Simulation summary

Task: estimate the HSE06 result for Al on Hf's site next to In on Hf's site in monoclinic HfO2 (P21/c) (remark: the host may rearrange around Al_Hf–In_Hf(0)).
Answer: binding energy (positive if they attract) (Al_Hf(0) + In_Hf(0) → Al_Hf–In_Hf(0)) 1.75 eV

Q: What does HSE06 give for a fluorine dopant on an oxygen site complexed with a lanthanum dopant on an aluminum site in sapphire (Al$_2$O$_3$) (remark: the host may rearrange around F_O–La_Al(+3))?
A: The binding energy (positive if they attract) (Fermi level at the valence band's top) is -0.18 eV.